According to PBEsol, the (1 0 0) face of BaNa$_2$Se$_4$Si (I-42m, tetragonal) (t$_{film}$ = 3.7 Å) has a VBM depth below vacuum of 5.49 eV.

According to HSE06, the (1 0 1) face of BiF$_4$Li (I4$_1$/a, tetragonal) (t$_{film}$ = 9.6 Å) has a computed energy band gap of 6.37 eV.

At the HSE06+D3(BJ) level, Bi substituting for Se (site 2 of 3) in Ta2PdSe6 (C2/m) (1 in 18) shows a substitution energy E$_{sub}$ of 2.22 eV.

At the r²SCAN level, the (1 0 0) face of Ni$_2$Si (P4/nmm, tetragonal) (t$_{film}$ = 11.9 Å) shows an average nearest-neighbor distance of 2.236 Å, a geometric slab thickness excluding atomic radii of 10.31 Å and a minimum interatomic distance of 2.214 Å.

According to PBEsol, Mg5Rh4Ga2 (P-1) (remark: without LO-TO splitting) has an ω$_{max}$(Γ) of 329 cm-1.

At the r²SCAN+D3(BJ)-ATM level, the (0 1 0) face of O$_2$PdRb$_2$ (Immm, orthorhombic) (t$_{film}$ = 9.2 Å) shows a surface formation energy of 1.12 J/m^2.

At the optB88-vdW level, neutral B at an interstitial site (B$_\text{i}$) in Ir$_7$Si (Fm-3m, cubic) (32 atoms/cell) shows a D(E) averaged from about 0.4 eV below to about 0.4 eV above E$_F$ of 0.726 states/eV per atom.

At the PBEsol level, the (1 1 0) face of IrMgZn (I4mm, tetragonal) (t$_{film}$ = 13.3 Å) shows an electron work function of 4.43 eV.

According to HSE06+D3(BJ), a two-dimensional crystal of S$_6$Sn$_2$Ta (C2/m, monoclinic) (1-layer slab) (remark: doubtful: it includes the strain energy of another functional's geometry) has a formation energy of -0.64 eV per atom.

At the WC level, CaN$_4$Si$_2$Zn (I-4, tetragonal) (remark: doubtful) shows a m$_h$* (harmonic average over directions) of 3.192 m0.

At the r²SCAN level, Y substituting for V in VPt3 (Pm-3m) (1 in 8) shows a lattice constant a of 3.924 Å, an average bond length at the dopant site (12 nearest neighbors) of 2.850 Å and a volume change per atom of 1.944 %.

According to r²SCAN+SOC, a substitutional Ag impurity at the In site (Ag$_\text{In}$) (14-fold site) in ordered Sr$_{0.5}$Ca$_{0.5}$LaIn$_2$ (R-3m, rhombohedral) (on 1 of 16 sublattice sites) has a D(E) averaged from about 0.4 eV below to about 0.4 eV above E$_F$ of 0.616 states/eV per atom.